Calculated properties

When the etch step (*O)SiF3 + PF5(g) → *OPF4 + SiF4(g) (PF5 breaking the last Si-O back bond; once the site has reacted with 2 HF) on hydroxylated (101) face of α-cristobalite (SiO2) bearing 4.9 Q³ silanols per nm² (1.63 nm² cell) is calculated with r2SCAN+rVV10 (remark: not checked against measurements), the adsorption energy before reaction (negative if bound) is -0.38 eV, the reaction energy (from the separated reactants to the separated products) is -0.17 eV, the reaction energy (from the separated reactants to the adsorbed products, before desorption) is -0.46 eV and the desorption energy of the gaseous product is 0.29 eV.
When the etch step (*N)2(*NH)SiF + HF(g) → (*N)2SiF2···*NH2 (HF adding across the Si-N back bond (to *NH); biaxially strained by -4%) on β-phase Si3N4 (0001) surface functionalized with NH2 at 6.0 groups/nm² and NH at 6.0 groups/nm² (1.38 nm² cell) is calculated with HSE06-D3(BJ)//r2SCAN+rVV10 (remark: not checked against measurements), the adsorption energy before reaction (negative if bound) is -0.46 eV and the reaction energy (from the separated reactants to the product) is 0.38 eV.
When the ligand transfer O* + BBr3 → O-BBr2* + Br*, which hands Br to a top Hf atom (originally bonded to 6 O) on clean monoclinic HfO2(-111) surface (1.31 nm² cell) is calculated with RPBE//r2SCAN+rVV10 (remark: not checked against measurements), the adsorption energy before reaction (negative if bound) is -1.48 eV and the reaction energy (from the separated reactants to the product) is -1.44 eV.
We ran rev-vdW-DF2//r2SCAN+rVV10 on the reaction SiHCl3(g) → SiHCl2* + Cl* (dissociative adsorption) at the two atoms of one dimer (bare Si and bare Si) on H-precovered Si(001)-(2×1), reaction site excepted, with one Ga atom as the nearest non-bonded top-layer neighbour of like type (no H on Ga, 2.36 nm² cell) (remark: not checked against measurements) and found that its adsorption energy before reaction (negative if bound) is -0.46 eV and its reaction energy (from the separated reactants to the product) is -2.28 eV.
When the reaction GeH4(g) + H* → GeH3* + H2(g) (exchange with a surface group; the molecule's H atom bonds to the surface group's H atom, and the rest of the molecule stays on the surface) at a surface Ga atom on H-terminated GaN(0001) (H on three top atoms in four, 1.05 nm² cell) is calculated with RPBE//r2SCAN+rVV10 (remark: not checked against measurements), the adsorption energy before reaction (negative if bound) is -0.06 eV, the reaction energy (from the separated reactants to the separated products) is -0.01 eV, the reaction energy (from the separated reactants to the adsorbed products, before desorption) is 0.02 eV and the desorption energy of the gaseous product is -0.03 eV.
We ran HSE06-D3(BJ)//r2SCAN+rVV10 on the reaction In(CH3)3(g) → In(CH3)2* + CH3* (dissociative adsorption; In(CH3)2 goes to the As atom and CH3 to the Ga atom) at two bonded surface atoms (bare Ga and bare As) on bare A face of GaAs(111) reconstructed with 2×2 periodicity (1.66 nm² cell) (remark: not checked against measurements) and found that its adsorption energy before reaction (negative if bound) is -0.96 eV and its reaction energy (from the separated reactants to the product) is -1.86 eV.
We ran HSE06-D3(BJ)//r2SCAN+rVV10 with a CCSD(T) cluster correction on the reaction Si2H6(g) → SiH3* + SiH3* (dissociative adsorption) at the two atoms of one dimer (bare Si and bare Si) on H/Si(001)-(2×1), H-covered everywhere but the reaction site (2.36 nm² cell) (remark: not checked against measurements) and found that its adsorption energy before reaction (negative if bound) is -0.45 eV and its reaction energy (from the separated reactants to the product) is -2.76 eV.
We ran rev-vdW-DF2//r2SCAN+rVV10 on the reaction SiHCl3(g) → SiHCl2* + Cl* (dissociative adsorption; SiHCl2 goes to the As atom and Cl to the Si atom) at the two atoms of one dimer (bare Si and bare As) on otherwise H-covered Si(001)-2×1 (2.36 nm² cell) (remark: not checked against measurements) and found that its adsorption energy before reaction (negative if bound) is -0.33 eV and its reaction energy (from the separated reactants to the product) is -0.39 eV.